Simulation summary

compound  space group  system  theory  remark  result
TaMoS$_{4}$  C2/m  uniaxially strained by +1.5% along [010]  PBE+D3(BJ)  -  volume 18.2 Å³ per atom
gamma-cuprous iodide  F$\bar{4}$3m  biaxially strained by -0.75% in the (111) plane  PET-OMAD-S (machine-learned potential)  -  energy relative to the unstrained cell 0.778 meV/atom; mean in-plane stress, positive in tension -0.633 GPa
AgTlI2  I4/mcm  +0.5% biaxial strain in the (001) plane  GGA-PBEsol  -  lowest optical phonon at the zone centre (negative if imaginary) 19.03 cm⁻¹
In$_{2}$GaAs$_{3}$  Imm2  biaxially strained by +2% in the (001) plane  GGA-PBE  -  volume 28.0 Å³ per atom
Co$_{2}$RuSi  Fm$\bar{3}$m  -  GGA-PBE  without LO-TO splitting  highest zone-center phonon 261 cm⁻¹
YBiH2O4  Pm  -  r²SCAN  -  theoretical band gap 3.07 eV
Ge$_{2}$N$_{2}$O  Cmc2$_{1}$  -  GGA-PBEsol  -  bulk modulus 78 GPa
RuCo  P$\bar{3}$m1  fixed RuRh cell  GGA-PBE  -  density of states within about 0.2 eV of the Fermi level 1.219 states/eV per atom; mean Fermi velocity 3.288 10⁵ m/s; spin polarisation near the Fermi level -22.37 %; largest spin moment on one atom 1.740 μB; Drude plasma energy (mean over directions) 5.812 eV; Drude plasma energy (in the basal plane) 5.801 eV
TmZrSb  I4/mmm  -  GGA-PBEsol  -  density of states within about 0.2 eV of the Fermi level 3.891 states/eV per atom; spin polarisation near the Fermi level -76.12 %; largest spin moment on one atom 1.284 μB
SnZnTe2  -  sheet, +3% biaxial strain in its plane  HSE06@PBE  doubtful  electron affinity 4.39 eV
YAlO3  P3m1  -  GGA-PBE  -  theoretical smallest direct gap 2.922 eV
Hf$_{5}$ZrN$_{6}$  P$\bar{6}$m2  -  MACE-MPA-0 (machine-learned potential)  -  shear modulus (Hill average) 148.9 GPa; Young's modulus (Hill average) 375.8 GPa; elastic constant C11 474.2 GPa; elastic constant C12 157.6 GPa; elastic constant C13 145.3 GPa; elastic constant C33 526.9 GPa